DFT results

Crystal & Symmetry & Case & Theory & Result & measured \\
\hline
cubic ordered Ta0.75Nb0.25 & Fm-3m, cubic & - & r²SCAN & unit-cell parameter a 6.614 Å & - \\
monoclinic Mo2TiS4 & C2/m, monoclinic & - & r²SCAN & unit-cell parameter a 13.12 Å; b lattice parameter 3.203 Å; c lattice constant 6.000 Å; mass per unit volume 5.282 g/cm3; mean distance to the closest neighbouring atom 2.406 Å; β (conventional cell) 113.4 deg & - \\
Heusler GaMnCo2 & Fm-3m, cubic & - & GGA-PBEsol & unit-cell parameter a 5.629 Å; mass per unit volume 9.033 g/cm3; mean distance to the closest neighbouring atom 2.437 Å; minimum atomic pair distance r_min 2.437 Å & a = 5.77 Å (L21, 298 K) \\
monoclinic Al3B5N8 & Cm, monoclinic & point defect O_N (site 4 of 6), 1 in 16 & GGA-PBEsol & unit-cell parameter a 9.759 Å; b lattice parameter 5.485 Å; c lattice constant 4.809 Å; average distance from the impurity site to the 2 nearest atoms 1.622 Å; volume change per atom 0.921 % & - \\
tetragonal ordered Ge0.5Si2.5N4 & I-4, tetragonal & point defect Ga_Si (site 1 of 2), 1 in 10 & GGA-PBEsol & unit-cell parameter a 6.522 Å; c lattice constant 6.633 Å; average distance from the impurity site to the 4 nearest atoms 1.922 Å; volume change per atom 2.008 % & - \\
tetragonal SnInAg6 & P4/mmm, tetragonal & point defect Sb_Sn, under +3% of biaxial strain in the (001) plane, 1 in 4 & DFT-LDA & unit-cell parameter a 5.960 Å; c lattice constant 3.957 Å; average distance from the impurity site to the 12 nearest atoms 2.946 Å; volume change per atom 0.182 % & - \\
Ta2AsP & Imm2 & Hf substituting for Ta (next to 2 As and 4 P), 10% Hf & GGA-PBE & unit-cell parameter a 3.390 Å; b lattice parameter 3.430 Å; c lattice constant 11.65 Å; average distance from the impurity site to the 6 nearest atoms 2.626 Å; volume change per atom 1.257 % & - \\
monoclinic ordered NiGe0.625Si0.375 & Pm, monoclinic & - & GGA-PBE & unit-cell parameter a 5.350 Å; b lattice parameter 3.417 Å; c lattice constant 11.53 Å; mass per unit volume 7.228 g/cm3; mean distance to the closest neighbouring atom 2.329 Å; β (conventional cell) 90.00 deg & - \\
rhombohedral VTi3C2N2 & R3m, rhombohedral & point defect S_C (next to 3 Ti and 3 V), 12.5% S & GGA-PBEsol & unit-cell parameter a 3.006 Å; c lattice constant 29.48 Å; average distance from the impurity site to the 6 nearest atoms 2.311 Å; volume change per atom 3.071 % & - \\
tetragonal ordered Sn0.5Si0.5S2 & P-4m2, tetragonal & - & PBE+D3(BJ) & unit-cell parameter a 3.532 Å; c lattice constant 10.99 Å & - \\
trigonal Pt2HfSe3Te3 & P3m1, trigonal & - & PBE+D3(BJ) & unit-cell parameter a 3.845 Å; c lattice constant 16.38 Å & - \\
low-temperature argyrodite SnAg8Se6 & - & point defect Zn_Ag (site 3 of 5), 1 in 16 & GGA-PBE & unit-cell parameter a 7.976 Å; b lattice parameter 7.940 Å; c lattice constant 11.29 Å; average distance from the impurity site to the 2 nearest atoms 2.499 Å; volume change per atom -0.915 % & - \\
monoclinic ordered In0.6Al0.4P0.6As0.4 & Cm, monoclinic & point defect Si_P (site 1 of 3), 11.1% Si & r²SCAN & unit-cell parameter a 13.65 Å; b lattice parameter 4.090 Å; c lattice constant 10.08 Å; average distance from the impurity site to the 4 nearest atoms 2.543 Å; volume change per atom 0.493 % & - \\
tetragonal ordered Ta0.5Nb0.5Ru & P4/mmm, tetragonal & - & GGA-PBE & unit-cell parameter a 3.061 Å; c lattice constant 6.861 Å & - \\
tetragonal lithium gallium sulfide & I-42d, tetragonal & - & GGA-PBE & unit-cell parameter a 5.635 Å; c lattice constant 10.45 Å; mass per unit volume 2.817 g/cm3; mean distance to the closest neighbouring atom 2.353 Å; minimum atomic pair distance r_min 2.322 Å & LiGaS2 (Pna21): density 2.94 g/cm³ (calculated X-ray density) \\
orthorhombic ordered Sn0.25Ge0.25Si0.5O2 & Pmmm, orthorhombic & - & GGA-PBEsol & unit-cell parameter a 2.870 Å; b lattice parameter 6.191 Å; c lattice constant 6.297 Å & - \\